Computed values

* tetragonal ScZrV<sub>2</sub>Bi<sub>2</sub> in I4mm: DFT-LDA heat of formation -0.20 eV per atom
* hexagonal KLiS in P-6m2: optPBE-vdW heat of formation -1.34 eV per atom
* tetragonal RhNi<sub>3</sub> in I4/mmm: AM05 heat of formation 0.03 eV per atom
* K2GaF5 in P4/mmm: SG4 heat of formation -2.72 eV per atom